- HfF2 adsorbed on Hf/N-terminated HfN(100): rev-vdW-DF2 shortest interfacial Hf–N bond, adsorbate Hf to surface N 2.04 Å, shortest Hf(adsorbate)–Hf(surface) bond length 3.13 Å, shortest interfacial F–Hf bond, adsorbate F to surface Hf 2.28 Å, internal Hf-F bond length of the adsorbate 2.04 Å
- Ge self-diffusion along the Σ9 (221)[1-10] symmetric tilt grain boundary in diamond-cubic Ge, charge 0: DD-PBE0 (remark: not checked against measurements; its electronic state is unsure; a filled level lies in the conduction band, so the defect's own charge may not be the cell's) activation energy in the easiest direction minus the bulk value -0.11 eV
- rhombohedral BTO in R3m, point defect Ta_Ba: HSE06 luminescence band width at 300 K for capture of a hole by the defect with charge +2 0.64 eV
- MoS₂ (2H, freestanding monolayer, 4% biaxial tension) with C in place of one S atom: dielectric-dependent range-separated hybrid r2SCAN preferred charge state when the Fermi level lies at the middle of the band gap 0.00 e, stable charge state, max. 0.00 e, lowest accessible stable charge state q -1 e
- HfO₂(1̄11) (monoclinic, fluorinated, F coverage 18.3 nm⁻²), C atom (bonded to H, N and 2 C; one of 2 alike) of intact adsorbed SiH3(NiPr2), coverage 0.76 per nm²: r2SCAN on r2SCAN+rVV10 geometries (remark: the surface is metastable, as it has a lower form; a bond of the surface opens) net Bader charge of the carbon atom in the ground state 0.43 e, Bader charge on core-ionised C, counting the hole's positive charge -0.72 e, change in adsorbate Bader electron population from the ground state to the core-hole state (overestimates electron transfer) 0.08
- amorphous Ga-Zn oxide (Ga:Zn = 1:2), Zn atom (bonded to 4 O; 3.78 Å from the defect) at an O vacancy holding one H (charge -1; as H on metal; the missing O was bonded to 2 Ga and 1 Zn; nearest metals Zn at 1.8 Å, Ga at 1.9 Å, Ga at 2.1 Å, Zn at 2.7 Å and Ga at 3.4 Å): r2SCAN (remark: such values missed their lab check; a learned potential made the glass; metals trap two of the electrons, and in HSE06 such forms are almost never as stable as charge +1) ⁶⁷Zn quadrupolar coupling constant C_Q 37.6 MHz, EFG asymmetry parameter η 0.52
- wurtzite gallium nitride in P6₃mc, nearest-neighbor Mn_Ga–S_N pair, charge +1, spin 2, about Cs symmetry, nucleus: N with 4 Ga at 1.96 to 1.98 Å, 2.75 Å from the atom with the most spin: HSE06 smallest-magnitude principal value of the ¹⁴N hyperfine tensor 2.54 MHz, ¹⁴N principal hyperfine coupling constant (middle by magnitude) 2.76 MHz, largest-magnitude principal value of the ¹⁴N hyperfine tensor 4.18 MHz, part of the ¹⁴N hyperfine constant a_iso due to core-electron spin polarization -0.18 MHz
- amorphous Ta₄N₅ with one added Be atom, relaxed from the largest voids, mean over sites: r2SCAN (remark: a learned potential made the glass) μ(Be) at the saddle point, lowest-barrier hop 0 μ_B, nearest-neighbour distance of Be at the saddle point of the lowest-barrier hop 1.66 Å
- HBr on the AlN(101̄0) surface, terminated by F on the outermost Al and H on the outermost N, one per atom, coverage 1.08 per nm², intact: r2SCAN+rVV10 deformation energy of the surface 0.02 eV, adsorbate contribution to the deformation energy 0.00 eV, interaction energy of the deformed adsorbate and surface -0.46 eV, nonlocal vdW term of the adsorption energy -0.15 eV, adsorption-induced change in zero-point energy 0.04 eV, maximum harmonic frequency of the adsorbate 2578 1/cm
- O adsorbed on clean Ir(100), coverage 6.8 nm⁻², reaction 1/2 O2(g) → O(surface), 1.18 nm² cell: rev-vdW-DF2//r2SCAN+rVV10 (remark: r2SCAN+rVV10 missed its lab check) average ΔE of reaction over the coverage range from zero to the present coverage -2.12 eV, mean ΔE_rxn from 3.4 nm⁻² up to this coverage -2.13 eV
- uncharged 180° wall between polar domains in SnS-structured monolayer SiS, started between two rows, two walls per 10 cells: r2SCAN+rVV10 (remark: not checked against measurements; the wall may be at a saddle, and functionals differ widely) domain-wall energy per unit length (negative when stripes are favoured) 196.69 meV/Å, width of the domain wall from the steepest gradient between rows 1.6 Å, maximum polar displacement within a domain as a fraction of the single-domain value 1.14
- solid Cr(C10H16Si)(CO)3 (C10H16Si has SMILES Cc1ccc([Si](C)(C)C)cc1), molecular crystal, space group P21/c, 4 formula units per primitive cell: rev-vdW-DF2 (remark: this method missed its lab check on differences between like compounds; this functional's sublimation energies depend on the pseudopotentials) vibrationless sublimation energy Δ_subE at 0 K 120.3 kJ mol⁻¹, ΔH_sub(298 K) estimated as ΔE_static − 2RT 115.3 kJ mol⁻¹, intermolecular cohesive energy (molecules fixed in their crystal conformation) 123.7 kJ mol⁻¹, intramolecular energy change on going from the crystal conformation to the relaxed gas-phase conformation -3.5 kJ mol⁻¹
- a-In-Zn-O (cation ratio In:Zn = 5:1), O atom (bonded to 4 In; 2.45 Å from the defect) at interstitial H (charge -1; as H on metal; nearest metals Zn at 1.7 Å, In at 1.9 Å, In at 2.3 Å, In at 3.1 Å and In at 3.4 Å): HSE06 on r2SCAN geometries (remark: such values missed their lab check; a learned potential made the glass; usually not the lowest form at this charge) ¹⁷O quadrupole coupling C_Q (eQV_zz/h) 2.58 MHz
- α-quartz SiO₂(101̄0) surface with 7.6 vicinal Si-OH groups per nm², etch step (*O)3Si(OH) + HF(g) → (*O)2SiF(OH) + *OH (HF breaking the Si-O back bond, with a neighbouring group of the surface as the proton's relay), 1.31 nm² cell: transition-state theory on HSE06-D3(BJ)//r2SCAN+rVV10 with a ωB97M-V cluster correction (remark: r2SCAN+rVV10 missed its lab check on barriers) log10 reaction rate (s⁻¹ per free site, from gas, 1 Torr, 25 °C) -25.4, log10 reaction rate (s⁻¹ per free site, from gas, 1 Torr, 250 °C) -13.8, log10 reaction rate (s⁻¹ per free site, from gas, 1 Torr, 600 °C) -7.5, base-10 logarithm of the first-order rate constant in s⁻¹ for reaction of the adsorbed reactant at 25 °C -25.2, base-10 logarithm of the first-order rate constant in s⁻¹ for reaction of the adsorbed reactant at 250 °C -9.3, base-10 logarithm of the first-order rate constant in s⁻¹ for reaction of the adsorbed reactant at 600 °C -0.8
- the gas-phase ligand exchange MoO2F2 + TiCl4 → MoO2ClF + TiCl3F: PW6B95-D3(BJ)//ωB97X-D3(BJ) (remark: not checked against measurements; DFT didn't confirm the whole path; a lower saddle may exist) H(TS) − ΣH(isolated starting reactants) at 298 K for step 2 of 2 on the singlet path -20.4 kJ mol⁻¹
- an SnS-type monolayer of SiTe, lowest form kept from a search in a 2×2 cell, on the polar form's lattice, space group Pmn21: r2SCAN+rVV10 (remark: not checked against measurements; the gap closes away from the polar form, so it's sensitive to the k-mesh; the gap closes, so it's sensitive to the k-mesh; only roughly relaxed, and may have returned to the polar or another known form) ΔE vs. the polar structure 0.00 meV per 4-atom cell
- monoclinic ZrO2 in P21/c, Fe on Zr's site, net spin 4 μB at charge 0 and 5 μB at charge -1: DD-r2SCAN (remark: the spin is unsure; such values missed their lab check) Franck–Condon relaxation energy in charge state 0 after a vertical transition from charge state -1 0.87 eV, Huang–Rhys factor in charge state 0, starting from the geometry of charge state -1 20, accepting-mode phonon energy ħΩ for charge state 0, along the 0/-1 configuration coordinate 35 meV, Franck–Condon relaxation energy in charge state -1 after a vertical transition from charge state 0 1.20 eV, Huang–Rhys factor in charge state -1, starting from the geometry of charge state 0 29, accepting-mode phonon energy ħΩ for charge state -1, along the 0/-1 configuration coordinate 36 meV
- DB_In (back bonds to 2 As + 1 O) near the HfO₂/InAs interface on the In-terminated (001) face of InAs, 0.3 Å into the InAs from interface 1, the upper cation-terminated (001) face of InAs against HfO2, total charge 0, reaction: among the atoms of In• + HF, a step that breaks As-In and F-H and forms As-H: LC-ωPBE (remark: one path at one site in one model; the start was held apart, and is no minimum; the path dips below its start; not checked against measurements) energy of the reaction-path starting point relative to the neutral dangling bond and HF at infinite separation -0.04 eV
- beta-Ga2O3 in C2/m, S on O's site next to a vacancy of Ga, on the Ga site with 4 O neighbours at a mean 1.84 Å and the O site with 3 Ga neighbours at a mean 1.87 Å, net spin 0 μB at charge +3 and 1 μB at charge +2: DD-r2SCAN (remark: it has rearranged away from the named sites; the same atoms are lower as another defect; one charge is never the lowest (negative U); the host also self-traps holes; such values missed their lab check) photon energy of vertical emission on hole capture at charge +2, if radiative 2.40 eV
- subsurface S_i in Mo₃Si(110) (Si termination), 1.5 S atoms/nm², most stable site 2.15 to 4.3 Å deep: rev-vdW-DF2 (remark: this method missed its lab check on pure metals; metastable, as a structure with a displaced host atom lies over 1 eV lower) S incorporation energy referenced to gaseous H₂S minus H₂ (negative means exothermic) 4.21 eV, E − E(S on surface) 6.06 eV
- shorted KNbO₃-based FeCAP (P4mm phase, (001) orientation) with V(001) electrodes, 16 cation planes thick, ending in NbO2 below and KO above, bcc V strained to fit the film, abrupt single-domain model, polarized away from the top interface: LDA on r2SCAN+rVV10 geometries (remark: the same calculation in HSE06 missed its lab check; the electrode is strained by up to 5.8%; sensitive to the k-mesh; carriers spilled into the film in r2SCAN+rVV10, so barriers and fields reflect a pinned band edge, not the interface) electron Schottky barrier height with polarization pointing away from the interface -0.41 eV, electron barrier height for polarization directed toward the interface -0.26 eV, EF − EV at the interface that the polarisation points away from 1.94 eV, hole injection barrier at the electrode to which the polarization points 1.79 eV
- vitreous As₂Se₃, reaction As-Se + HCl → As-Cl + H-Se of one molecule with one As-Se bond, at one 2.41 Å bond picked as typical, with the attacked As bonded to 3 Se, and the leaving Se to 2 As at an angle of 93° to the bond: rev-vdW-DF2 on r2SCAN+rVV10 geometries (remark: the same calculation in r2SCAN+rVV10 missed its lab check on reaction energies; a learned potential made the glass) energy of the product minus that of the free molecule plus the empty glass 0.36 eV
- Ru₂Al₃ in I4/mmm, point defect Li_Al, the lowest of the inequivalent sites, rich limits set by the pure elements or spontaneous vacancies, ignoring other compounds: PBEsol on r2SCAN geometries (remark: not checked against measurements) solution energy of Li under Ru-rich conditions, relative to bulk Li 0.40 eV, solution energy of Li under Al-rich conditions, relative to bulk Li 1.52 eV
- Al2O3 on Al0.25Ga0.75N(0001), Al atom (bonded to 3 N at 1.90 to 1.99 Å and 1 Ga at 2.72 Å; 1.8 Å from the defect's centre; 3.7 Å into the Al0.25Ga0.75N from the interface at the Ga face (0001) of Al0.25Ga0.75N) at an N vacancy (charge -1; 4.0 Å into the Al0.25Ga0.75N from the interface at the Ga face (0001) of Al0.25Ga0.75N) in a stack: r2SCAN ΔSCF on HSE06 geometries (remark: atoms' shifts narrowly missed their lab check; one small model of the interface; the glass has partly ordered; the frozen core made Al's shifts 12% off in test molecules) Al 2p binding energy shift referenced to the average in the interior of defect-free Al₀.₂₅Ga₀.₇₅N -0.49 eV
- a-In-Ga-O (cation ratio In:Ga = 1:2), O atom (bonded to 2 In and 1 Ga; 3.44 Å from the defect) at an O vacancy holding one H (charge -1; as H on metal; the missing O was bonded to 2 Ga; nearest metals Ga at 1.4 Å, Ga at 1.7 Å, Ga at 2.6 Å, In at 2.9 Å and In at 3.5 Å): HSE06 on r2SCAN geometries (remark: such values missed their lab check; a learned potential made the glass; metals trap two of the electrons, and in HSE06 such forms are almost never as stable as charge +1) ¹⁷O quadrupole coupling C_Q (eQV_zz/h) 3.81 MHz
- Ni₂Si (dinickel silicide) in Pnma, Zr dissolved, rich limits set by the pure elements or spontaneous vacancies, ignoring other compounds: RPBE on r2SCAN geometries (remark: the same calculation in r2SCAN missed its lab check; this route is in doubt) equilibrium activation energy for diffusion by the Ni vacancy mechanism, relative to its most stable site (Ni-rich limit) 3.55 eV, activation energy for Ni-vacancy-mediated diffusion at equilibrium under Si-rich conditions, referenced to the most stable site 1.62 eV
- reaction SiH3N(CH3)2* → N(CH3)2* + SiH3* on Si-terminated IrSi(011) (axes b < a < c) precovered with 19.1 Ir per nm², 1.57 nm² cell: harmonic transition-state theory on optB88-vdW//rev-vdW-DF2 (remark: the same calculation in rev-vdW-DF2 missed its lab check on clean surfaces' barriers; it may split as it lands; only an estimate, as no saddle converged; may be too fast, as any rise to the separated fragments isn't counted; a reactant or product has no intact minimum; further bonds break past the saddle) log10 of the forward rate coefficient in s⁻¹ at 200 °C 9.8, log10 of the forward rate coefficient in s⁻¹ at 300 °C 10.2, log10 of the forward rate coefficient in s⁻¹ at 400 °C 10.5
- vitreous CaMgSi₂O₆, reaction Ca-O + H2 → Ca-H + H-O of one molecule with one Ca-O bond, at one 2.36 Å bond picked as typical, with the attacked Ca bonded to 6 O, and the leaving O to 1 Si, 1 Mg and 1 Ca at angles of 104° and 129° to the bond: transition-state theory on r2SCAN+rVV10 (remark: not checked against measurements; a learned potential made the glass; the search is unsure in glasses with a metal; the attacked bond doesn't fully break; no tunnelling or back reaction) log₁₀ of the elementary-step rate constant in s⁻¹ once the molecule has reached the bond, at 400 °C -7.0, log10 of the rate in s⁻¹, normalized per bond, at the equilibrium gas loading for 1 bar and 400 °C -13.4, log₁₀ of the elementary-step rate constant in s⁻¹ once the molecule has reached the bond, at 900 °C 1.0, log10 of the rate in s⁻¹, normalized per bond, at the equilibrium gas loading for 1 bar and 900 °C -5.0
- interstitial H in amorphous In-Ga-Zn-O with an In:Ga:Zn atomic ratio of 3:1:2, 168-atom sample no. 2: HISS (remark: a learned potential made the glass; not checked against measurements) +1/-1 charge-state transition level measured downward from the CBM (each charge at its preferred site, non-hydride configurations excluded at -1) -0.61 eV, energy separation EC − ET for the +1/-1 transition between the lowest-energy sites of the two charge states -0.59 eV
- Si-Si oxidation in Si(SiH₃)₂F-SiH₃ (Si cluster model) by aqueous H₂O₂ + NH₃, 3 further explicit waters, etchant at 1 mol/L, its parts already together, multistep oxidation: PBE0-D3(BJ)/SMD//B3LYP-D4 (remark: this method missed its lab check; the change with temperature is unreliable) log10 of the Eyring rate constant per bond (s⁻¹) at 80 °C and 1 M preassociated etchant 7.1
- cubic boron arsenide, point defect Ru_B: r2SCAN with HSE06 band edges (remark: unreliable, as a larger cell changes the relaxation energy greatly) relaxation energy E_rel (hole capture, initial charge 0) 0.28 eV
- 3C-gallium phosphide, nearest-neighbor Va_Ga–Hᵢ pair, charge 0, spin 1, about C3v symmetry, nucleus: Ga with 4 P at 2.36 Å, 4.6 Å from the atom with the most spin, mean of 3 alike: HSE06 Voronoi atomic spin population ρ -0.001 electrons, s-orbital spin population in the atom's PAW sphere -0.001 electrons, p-orbital spin population in the atom's PAW sphere -0.002 electrons, Nd↑ − Nd↓ in the atom's PAW sphere 0.001 electrons